Calculated properties

subsurface interstitial H under the Si-terminated tetragonal MoSi2(112) surface, 1.2 H atoms/nm², most stable site up to 2.15 Å deep | rev-vdW-DF2 | frozen-host frequency of the lowest-lying of the three vibrational modes of the hydrogen atom 493 cm⁻¹ | second lowest of the three H normal-mode frequencies in a rigid host 1051 cm⁻¹ | frozen-host frequency of the hardest of the three vibrational modes of the hydrogen atom 1507 cm⁻¹
H at a subsurface interstitial site of Ru(0001), 1.7 × 10¹⁴ H atoms/cm², most stable position in the 2.15–4.3 Å depth range | rev-vdW-DF2 | frozen-host frequency of the lowest-lying of the three vibrational modes of the hydrogen atom 870 cm⁻¹ | second lowest of the three H normal-mode frequencies in a rigid host 965 cm⁻¹ | frozen-host frequency of the hardest of the three vibrational modes of the hydrogen atom 972 cm⁻¹
subsurface interstitial H under the Si-terminated Mo3Si(110) surface, 1.5 H atoms/nm², most stable site 2.15 to 4.3 Å deep | rev-vdW-DF2 | frozen-host frequency of the lowest-lying of the three vibrational modes of the hydrogen atom 1240 cm⁻¹ | second lowest of the three H normal-mode frequencies in a rigid host 1269 cm⁻¹ | frozen-host frequency of the hardest of the three vibrational modes of the hydrogen atom 1829 cm⁻¹
atomic H on the stepped Ir(211) surface, H areal density 1.4 nm⁻², minimum-energy site | rev-vdW-DF2 | frozen-host frequency of the lowest-lying of the three vibrational modes of the hydrogen atom 414 cm⁻¹ | second lowest of the three H normal-mode frequencies in a rigid host 921 cm⁻¹ | frozen-host frequency of the hardest of the three vibrational modes of the hydrogen atom 1369 cm⁻¹